Calculated properties

According to r2SCAN, Sn on Ru's site in amorphous Ru50Zr50 (mean over sites) (remark: not checked against measurements; a learned potential made the glass; some hops differ from the host atom's; sites were chosen for an easy hop of the host's atom) has a solute–vacancy binding energy for an adjacent Ru vacancy (positive = attraction) of 0.09 eV.